First-principles data

Calculations on In2Se3S2 (space group Cm) with DFT-r2SCAN yield a volume of 27 Å³/atom.

With SevenNet-l3i5 (machine-learned potential), we obtain for Sn<sub>5</sub>C<sub>4</sub>O (space group R-3m, No. 166) a volume of 14 Å³/atom.

Calculations on Ru<sub>4</sub>CoAu<sub>4</sub> (space group I4/mmm, No. 139) (-3.6% equibiaxial strain in (100)) with DFT-PBEsol yield a volume of 14 Å³/atom.

With MACE-MPA-0 (machine-learned potential), we obtain for Hf<sub>4</sub>NiPd<sub>7</sub>Sn<sub>4</sub> (space group P-43m, No. 215) a volume of 18 Å³/atom.